Calculated properties

With r2SCAN meta-GGA, we obtain for ZrSr3O5 (space group P1, #1) a cell volume per atom of 16 Å³ per atom.
With r²SCAN+rVV10, we obtain for Sn2Cu3O5 (space group P21/c, #14) a cell volume per atom of 11 Å³ per atom.
With r2SCAN meta-GGA, we obtain for TiVRu4Ge2 (space group R-3m) a cell volume per atom of 14 Å³ per atom.
Calculations on Ga3ScO6 (space group P21/m, #11) with r2SCAN meta-GGA yield a cell volume per atom of 11 Å³ per atom.
With DFT (PBEsol), we obtain for NbTiLaBaO6 (space group Fdd2, #43) a cell volume per atom of 13 Å³ per atom.
Calculations on In5Ge3 (space group P21/m, #11) with r2SCAN meta-GGA yield a cell volume per atom of 26 Å³ per atom.
With r²SCAN+U, we obtain for Zn11Fe2O14 (space group R3m) a cell volume per atom of 12 Å³ per atom.
With r²SCAN+rVV10, we obtain for Pb6Se5 (space group C2/m, #12) a cell volume per atom of 30 Å³ per atom.